According to PBE+D3(BJ), Pt4S3Se5 (P3m1, trigonal) (biaxial ε_∥ = -0.8%, (0001) plane) has a computed bandgap energy of 0.00 eV.